DFT results

Q: What does MACE-MPA-0 (machine-learned potential) give for Ge2Sn2SeTe3 (space group C2/m) (remark: without LO-TO splitting)?
A: The highest zone-center phonon is 146 cm⁻¹.

Q: What does PBEsol give for Pt₇In intermetallic (space group No. 225) (remark: without LO-TO splitting)?
A: The highest zone-center phonon is 205 cm⁻¹.